Computed values

| compound | case | functional | remark | binding energy Eb of the hafnium 4f7/2 level with respect to the vacuum level of the surface without adsorbates (calibrated to one measured line) [eV] |
|---|---|---|---|---|
| F-terminated m-HfO2(-111) (18.3 F nm⁻²) | surface Hf atom (bonded to 3 O and 4 F, and to O of the adsorbate; 2.1 Å below the adsorbate-free surface's top heavy atom) beside intact adsorbed EtCOOH, areal coverage of 0.76 per square nanometer | PBEsol ΔSCF on r²SCAN+rVV10 geometries | its lab check passed, but had no case like this; the surface is metastable, as it has a lower form; its calibration, in a metal, may not carry over; a bond of the surface opens; less sure for a transition metal in a compound | 24.31 |